Compound  Symmetry  Case  Functional  Remark  Result
reaction Ni(dmap)2(g) + 3 SiH2Cl2(g) → NiSi2(s) + CH3N(CH3)CH2C(CH3)O(g) + CH3NCH2(g) + SiCl2(g) + 3/2 C2H2(g) + 5/2 H2(g) + 4 HCl(g) + H2O(g)  -  dmap: 1-dimethylamino-2-propoxide  optB88-vdW//rev-vdW-DF2  this method missed its lab check, putting depositions too far uphill  reaction energy (electronic) 9.05 eV; free energy change of the reaction at 200 °C, 1 bar of each gas 2.35 eV; free energy change of the reaction at 300 °C, 1 bar of each gas 1.13 eV; free energy change of the reaction at 400 °C, 1 bar of each gas -0.09 eV
amorphous ZrSiO4  -  reaction Zr-O + H2O → Zr-OH + H-O of one molecule with one Zr-O bond, at one 2.23 Å bond picked as typical, with the attacked Zr bonded to 7 O, and the leaving O to 4 Zr at angles of 97°, 109° and 140° to the bond, with the molecule beside it, before it reacts  r²SCAN+rVV10  a learned potential made the glass; other bonds change too  separation between the Zr under attack and the departing O 2.15 angstrom; Zr–O distance (attacked atom to the molecule's O) 4.12 angstrom; separation of the migrating hydrogen from the molecule-derived oxygen 0.98 angstrom; O(leaving)–H(transferred) distance 3.19 angstrom
low-density a-InGaZnO4 (ρ = 5.24 g/cm³)  -  O atom (bonded to 2 In and 2 Ga; to 2 In and 1 Ga without the defect; 2.61 Å from the defect) at an O vacancy holding one H (charge -1; as H on metal; the missing O was bonded to 1 In, 1 Ga and 1 Zn; nearest metals Ga at 1.7 Å, Zn at 1.9 Å, Zn at 2.9 Å, In at 3.2 Å and In at 3.6 Å)  DFT-r2SCAN  not checked against measurements; a learned potential made the glass; it may ionize in a larger cell; metals trap two of the electrons, and in HSE06 such forms are almost never as stable as charge +1; without the cell's charged background, about 0.2 eV higher per unit of positive charge; with the core hole its sign may differ  ΔEB(O 1s, initial state) with respect to the pristine-film O average -0.22 eV; ΔEB(O 1s, initial state) with respect to the same site in the defect-free cell -0.09 eV
Al on Pt's site in a stack of amorphous HfO2 between Pt(111) electrodes  -  in the electrode's outer plane at interface 1, at a site bonded to 1 O + 9 Pt, 9.9×10¹³ per cm²  LAK  one site in one model; run without spin  Bader partial charge of Al 2.35 e
Ir2Si  Pnma  r2SCAN-relaxed structure, b < a < c  LAK  -  areal ballistic conductance for transport normal to the (111) plane 0.431 ×10¹⁵ S/m²
clean monoclinic WO3(001)  -  ordered monolayer of the amine C6H7N (R-NH2 → RNH2*, R = phenyl)  r²SCAN+rVV10 on rev-vdW-DF2 geometries  this kind of calculation missed its lab check  most favorable packing density by energy per molecule (1.84 or 3.69) 3.69 molecules/nm²
monoclinic HfO2  P21/c  N on O's site next to N on O's site, charge +1, spin 1/2, on the O site with 3 Hf at a mean 2.08 Å and the O site with 3 Hf at a mean 2.08 Å, about C1 symmetry, nucleus: Hf with 6 O at 2.06 to 2.27 Å and 1 N at 2.20 Å, 3.01 Å from the atom with the most spin  DFT-HSE06  -  Voronoi spin population of the atom 0.031 electrons; s contribution to the site's PAW-sphere spin magnetisation 0.002 electrons; spin-up minus spin-down p occupation in the atom's PAW sphere 0.003 electrons; d-orbital spin population in the atom's PAW sphere 0.027 electrons
Br adatom defect in free-standing monolayer WS2 (2H phase)  -  -  r²SCAN+rVV10 + SOC  such values missed their lab check  (+/0) level relative to the valence band maximum -0.31 eV; (+/0) level's depth below the conduction band minimum 2.02 eV; absolute (+1/0) transition level (vacuum level = 0) -6.03 eV; (0/-) level relative to the valence band maximum 1.00 eV; (0/-) level's depth below the conduction band minimum 0.71 eV; absolute (0/-1) transition level (vacuum level = 0) -4.73 eV